{"compound": "orthorhombic HfO4Zr", "space_group": "Pmmm", "method": "DFT (LDA)", "remark": "doubtful: it includes the strain energy of another functional's geometry", "E_form [eV/atom]": -3.9}
{"compound": "ZnTe", "space_group": "F-43m", "lab value": "density 5.636 g/cm³ (cubic, single crystal, 298 K), a = 6.103 Å (cubic)", "method": "DFT-PBE", "calculated density [g cm⁻³]": 5.427, "mean nearest-neighbor separation [angstrom]": 2.677, "lattice constant a [angstrom]": 6.181, "Zn-site bond length averaged over the 4 nearest neighbours [angstrom]": 2.677}
{"compound": "tetragonal Al2CuMn", "space_group": "P4/mmm", "method": "DFT-PBE", "total magnetic moment per atom [μ_B/atom]": 0.5}
{"compound": "Sc2In", "space_group": "P63/mmc", "system": "on the lattice of Y2In", "method": "DFT-PBEsol", "mean nearest-neighbor separation [angstrom]": 3.153, "mean radius of the first coordination shell around the scandium site [angstrom]": 3.412}